ordered In0.5Ga0.5Te, 2D form; DFT-HSE06; EA: 3.89 eV
SnSSe, 2D form; HSE06@PBE (remark: doubtful); EA: 5.18 eV
BiSbSe3, sheet, +1.5% biaxial strain in its plane; PBE0@PBE (remark: doubtful); EA: 4.78 eV
TiHf2S4Se2, sheet; DFT-HSE06; EA: 5.14 eV